We ran r²SCAN+rVV10 on Cl-terminated Si(100)-(2×1), one Cl per dimer atom, after substituting F for 1.7 Cl per nm² (1.18 nm² surface cell) and found that its total number of ruptured back bonds in the cell is 0.0.
We ran r²SCAN+rVV10 on an amorphous HfO2 surface with an initial OH density of 6.7 nm⁻², after uptake of 1.7 HF nm⁻² (1.20 nm² surface cell) (remark: a rebuilt layer, which a real surface needn't reach; one patch of a glass that a learned potential made) and found that its total number of ruptured back bonds in the cell is 3.
We ran r²SCAN+rVV10 on hydroxylated bixbyite In2O3(111), with 3.4 bridging OH per nm², after replacing 2.3 OH per nm² by Cl (1.78 nm² cell) and found that its total number of ruptured back bonds in the cell is 0.0.
When a rearranged form of bare C54-TiSi2(001), after adsorbing 15.3 H per nm² (1.57 nm² cell) is calculated with r²SCAN+rVV10 (remark: a rebuilt layer, which a real surface needn't reach), the total number of ruptured back bonds in the cell is 17.
We ran r²SCAN+rVV10 on HCl-adsorbed anatase TiO2(101) (7.8 HCl/nm², initially bare) (1.16 nm² surface cell) and found that its total number of ruptured back bonds in the cell is 0.0.
We ran r²SCAN+rVV10 on β-Si3N4(0001) with 6.0 F and 6.0 NH per nm², after adsorbing 4.0 HF per nm² (1.50 nm² cell) (remark: a rebuilt layer, which a real surface needn't reach) and found that its total number of ruptured back bonds in the cell is 6.
We ran r²SCAN+rVV10 on the clean Cu(110) surface after uptake of 11.2 H atoms/nm² (0.72 nm² surface cell) and found that its total number of ruptured back bonds in the cell is 0.0.
When HF/fluorinated α-Al2O3(0001), θ(HF) = 2.9 nm⁻², bridging F before adsorption 15.3 nm⁻² (1.37 nm² surface cell) is calculated with r²SCAN+rVV10 (remark: a rebuilt layer, which a real surface needn't reach), the total number of ruptured back bonds in the cell is 5.